Computed values

| crystal | space group | case | method | remark | result |
|---|---|---|---|---|---|
| TaTe4I | No. 2 | Se_I | r²SCAN+rVV10 with HSE06 band edges | - | unpaired electrons (charge +1) 0.00; unpaired electrons (charge 0) 1; unpaired electrons (charge -1) 0.00 |
| GaCdAsS | No. 160 | Va_Ga | r²SCAN with HSE06 band edges | - | unpaired electrons (charge +3) 0.00; unpaired electrons (charge +1) 0.00; unpaired electrons (charge -2) 1; unpaired electrons (charge -3) 0.00 |
| NbGaBa2O6 | No. 225 | K_Ba | r²SCAN with HSE06 band edges | - | unpaired electrons (charge +1) 0.00; unpaired electrons (charge 0) 1; unpaired electrons (charge -1) 0.00 |
| Ba2NH | R-3m | Na on Ba's site | r²SCAN with HSE06 band edges | further charges may be stable | unpaired electrons (charge +2) 1; unpaired electrons (charge -1) 0.00 |